Formula; Symmetry; Functional; Root-mean-square displacement of iron atoms along a at 298 K [Å]; rms displacement of Fe along the b axis at 298 K [Å]; rms vibrational amplitude of iron in the c direction at 298 K [Å]; Root-mean-square displacement of thorium atoms along a at 298 K [Å]; rms displacement of Th along the b axis at 298 K [Å]; rms vibrational amplitude of thorium in the c direction at 298 K [Å]
monoclinic FeTh₂S₅; C2/c; r²SCAN; 0.107; 0.105; 0.108; 0.080; 0.089; 0.078